When a surface Hf atom (bonded to 6 O, and to N of the adsorbate; 1.1 Å below the adsorbate-free surface's top heavy atom) beside intact adsorbed aniline on bare (1̄11) surface of monoclinic HfO₂ (surface coverage 0.76 nm⁻²) is calculated with PBEsol ΔSCF on r2SCAN+rVV10 geometries (remark: its lab check passed, but had no case like this; its calibration, in a metal, may not carry over; less sure for a transition metal in a compound), the Hf 4f7/2 XPS peak position on a binding-energy scale zeroed at the adsorbate-free surface's vacuum level and calibrated with one measured line is 21.38 eV.